DFT results

crystal	symmetry	case	theory	remark	substitution energy [eV]
Si6C	R3m	S on the C site (S(C)) (site 1 of 2), on 1 of 8 sublattice sites	HSE	doubtful: it includes the strain energy of another functional's geometry	-2.6